| Compound | Space group | Case | Theory | Result |
|---|---|---|---|---|
| orthorhombic TiMo2Al9 | Fmmm, No. 69 | - | r²SCAN+rVV10 | N(E) within ~0.4 eV of E_F 0.342 states/eV per atom |
| rhombohedral Sb6GaP4As3 | R3m, No. 160 | on the lattice of In6GaP4As3 | PBEsol | N(E) within ~0.4 eV of E_F 0.509 states/eV per atom |
| Hf3V3C2N4 | P3m1 | - | r²SCAN+SOC | N(E) within ~0.4 eV of E_F 0.537 states/eV per atom |
| hexagonal Zr3N2S | P63/mmc, No. 194 | - | OFR2 | N(E) within ~0.4 eV of E_F 0.311 states/eV per atom |
| trigonal SnGe3C8 | P3m1, No. 156 | - | GFN1-xTB (tight binding) | N(E) within ~0.4 eV of E_F 0.070 states/eV per atom; C11 174.6 GPa; C12 284.4 GPa; C13 109.8 GPa; C33 466.2 GPa; C44 94.19 GPa |
| orthorhombic TiVNb2O8 | Immm, No. 71 | - | r2SCAN | N(E) within ~0.4 eV of E_F 0.347 states/eV per atom; spin polarization near the Fermi level 61.23 %; max. Γ phonon freq. (computed cell) 716.5 cm-1; largest local magnetic moment (spin contribution) 1.791 μB |
| orthorhombic EuMg2Ag | Cmcm, No. 63 | - | PBEsol | N(E) within ~0.4 eV of E_F 1.931 states/eV per atom; spin polarization near the Fermi level 72.93 %; arithmetic mean of the Voigt and Reuss shear moduli 21.79 GPa; polycrystalline Young's modulus (Hill) 55.47 GPa; max. Γ phonon freq. (computed cell) 225.2 cm-1; largest local magnetic moment (spin contribution) 6.822 μB |
| Pd6AgAu3In2 | Cm | - | MS-PBEl | N(E) within ~0.4 eV of E_F 0.305 states/eV per atom |